DFT results

half-Heusler MgCuSn, neutral V<sub>Mg</sub>, 24-atom supercell, referenced to the pure elements
functional: PET-OMat-S (machine-learned potential)
defect formation energy: 1.53 eV

W2Se3Te (P3m1), neutral W-on-Se antisite (site 3 of 3), 24-atom cell, from the pure elements
functional: PET-MAD-S 1.6 (machine-learned potential)
remark: doubtful: it includes the strain energy of another functional's geometry
defect formation energy: 5.01 eV

trigonal Al2 O6 Si1 Zn1 (P-3m1), neutral Si<sub>Zn</sub>, 40-atom supercell, referenced to the pure elements
functional: PET-OMat-S (machine-learned potential)
remark: doubtful: it includes the strain energy of another functional's geometry
defect formation energy: -0.10 eV

rhombohedral C5 Mo1 Zr4 (R-3m), neutral V<sub>Zr</sub> (site 1 of 2), 30-atom supercell, referenced to the pure elements
functional: PET-MAD-S 1.6 (machine-learned potential)
defect formation energy: 7.42 eV

rhombohedral Ir1 Mo1 (R-3m), neutral V<sub>Ir</sub>, 32-atom simulation cell, Ir-rich chemical potentials
functional: PBEsol
defect formation energy: 3.49 eV

rhombohedral ordered In<sub>0.75</sub>Al<sub>0.25</sub>P<sub>0.5</sub>Sb<sub>0.5</sub> (R3m), neutral V<sub>In</sub> (next to 1 P and 3 Sb), 32-atom supercell, referenced to the pure elements
functional: PBEsol
remark: doubtful
defect formation energy: 1.15 eV

Si5C3Ge2 (Cm), neutral Si vacancy (site 2 of 3), 30-atom cell, from the pure elements
functional: PET-OMat-S (machine-learned potential)
defect formation energy: 0.36 eV

tetragonal ordered Ge<sub>0.5</sub>Si<sub>2.5</sub>N<sub>4</sub> (I-4), neutral V<sub>Si</sub> (site 1 of 2), 28-atom supercell, referenced to the pure elements
functional: MACE-MPA-0 (machine-learned potential)
defect formation energy: 9.44 eV

trigonal ordered In<sub>0.5</sub>Ga<sub>0.5</sub>P (P3m1), neutral V<sub>P</sub> (next to 3 Ga and 1 In), 36-atom supercell, referenced to the pure elements
functional: PBE+D3
remark: doubtful: it includes the strain energy of another functional's geometry
defect formation energy: 2.59 eV

trigonal C2 Si1 Ta1 (P3m1), neutral Si<sub>C</sub> (site 5 of 6), 36-atom supercell, referenced to the pure elements
functional: PBE
remark: doubtful: it includes the strain energy of another functional's geometry
defect formation energy: 2.46 eV

rhombohedral ordered In<sub>0.5</sub>Ga<sub>0.5</sub>AlO<sub>3</sub> (R3), neutral V<sub>In</sub>, 40-atom supercell, referenced to the pure elements
functional: PET-OMat-S (machine-learned potential)
defect formation energy: 7.16 eV

monoclinic Ag1 Al6 (C2/m), neutral V<sub>Al</sub> (next to 1 Ag and 11 Al), 28-atom simulation cell, Al-rich chemical potentials
functional: AM05
remark: doubtful: it includes the strain energy of another functional's geometry
defect formation energy: 0.90 eV

spinel zinc gallate (Fd-3m), neutral V<sub>Zn</sub>, 28-atom supercell, referenced to the pure elements
functional: PBE
remark: doubtful: it includes the strain energy of another functional's geometry
defect formation energy: 6.24 eV

tetragonal Ca1 Cu1 O2 (P4/mmm), neutral V<sub>Ca</sub>, 32-atom supercell, referenced to the pure elements
functional: optB88-vdW
remark: doubtful: it includes the strain energy of another functional's geometry
defect formation energy: 6.89 eV

rhombohedral ordered Zr<sub>0.4</sub>Ti<sub>0.6</sub>N (R-3m), neutral Zr<sub>Ti</sub> (site 1 of 2), 40-atom supercell, referenced to the pure elements
functional: r2SCAN+D3(BJ)
remark: doubtful: it includes the strain energy of another functional's geometry
defect formation energy: 0.06 eV

Hf2TiSe6 (C2/m), neutral Se vacancy (next to 1 Hf and 2 Ti), 27-atom cell, from the pure elements
functional: r2SCAN+D3(BJ)
defect formation energy: 2.80 eV

trigonal Ge5 Si1 (P-3m1), neutral V<sub>Si</sub>, 36-atom simulation cell, Ge-rich chemical potentials
functional: PBEsol
defect formation energy: 2.46 eV

HfZrO4 (P-4m2), neutral Hf vacancy, 24-atom cell, from the pure elements
functional: PW91
defect formation energy: 16.10 eV

orthorhombic ordered Hf<sub>0.75</sub>Zr<sub>0.25</sub>O<sub>2</sub> (Amm2), neutral V<sub>O</sub> (site 5 of 6), 24-atom supercell, referenced to the pure elements
functional: MACE-MPA-0 (machine-learned potential)
defect formation energy: 5.76 eV

Pt3Al (P4/mbm), neutral Pt vacancy (site 2 of 3), 32-atom cell, Pt-rich
functional: r2SCAN
remark: doubtful: it includes the strain energy of another functional's geometry
defect formation energy: 1.67 eV

monoclinic ordered Ge<sub>0.75</sub>Si<sub>0.25</sub>O<sub>2</sub> (C2/m), neutral V<sub>Si</sub>, 48-atom supercell, referenced to the pure elements
functional: SevenNet-0 (machine-learned potential)
defect formation energy: 14.74 eV

P (Cmce), neutral P vacancy, 24-atom cell, from the pure elements
functional: MACE-MPA-0 (machine-learned potential)
remark: doubtful: it includes the strain energy of another functional's geometry
defect formation energy: 1.02 eV

In3GaSe4 (P3m1), neutral F interstitial, 32-atom cell, from the pure elements
functional: SevenNet-l3i5 (machine-learned potential)
remark: doubtful: it includes the strain energy of another functional's geometry
defect formation energy: -2.54 eV

monoclinic S2 Se1 Zn3 (Cm), neutral V<sub>S</sub> (site 1 of 2), in-plane biaxial strain of +1.2%, (11-20) orientation (pseudocubic {110}), 24-atom simulation cell, elemental phases as reference
functional: PET-OMAD-S+D3(BJ) (machine-learned potential)
defect formation energy: 4.12 eV

rhombohedral C1 Nb2 O1 (R-3m), neutral V<sub>C</sub>, 28-atom supercell, referenced to the pure elements
functional: MACE-MPA-0 (machine-learned potential)
defect formation energy: 1.07 eV

monoclinic ordered YSc<sub>0.5</sub>Al<sub>0.5</sub>N<sub>2</sub> (P2/m), neutral V<sub>Y</sub> (site 1 of 2), 32-atom supercell, referenced to the pure elements
functional: RPBE
remark: doubtful: it includes the strain energy of another functional's geometry
defect formation energy: 7.96 eV

trigonal Pt1 Se1 Te1 (P3m1), neutral Te<sub>Se</sub>, 27-atom supercell, referenced to the pure elements
functional: PBE+D3(BJ)
defect formation energy: 0.13 eV

rhombohedral ordered Ge<sub>0.5</sub>Sn<sub>0.5</sub>S<sub>0.5</sub>Se<sub>0.5</sub> (R3m), neutral V<sub>Ge</sub>, 28-atom supercell, referenced to the pure elements
functional: r2SCAN
remark: doubtful: it relaxed to a cell whose proportions differ from the given one's by over 8%
defect formation energy: 0.30 eV

YScAl2N4 (P2/m), neutral Al-on-Sc antisite, 32-atom cell, from the pure elements
functional: PET-OMat-S (machine-learned potential)
defect formation energy: 1.95 eV

tetragonal Nb5 Te4 (I4/m), neutral Te<sub>i</sub>, 27-atom simulation cell, Nb-rich chemical potentials
functional: r2SCAN+rVV10
remark: doubtful: it includes the strain energy of another functional's geometry
defect formation energy: 6.95 eV

WTiCAl (R3m), neutral C vacancy, 28-atom cell, from the pure elements
functional: PBE
defect formation energy: 2.03 eV

tetragonal ordered KAgSe<sub>0.5</sub>Te<sub>0.5</sub> (P4mm), neutral Ag<sub>i</sub>, 24-atom supercell, referenced to the pure elements
functional: PET-MAD-S 1.6 (machine-learned potential)
defect formation energy: 1.07 eV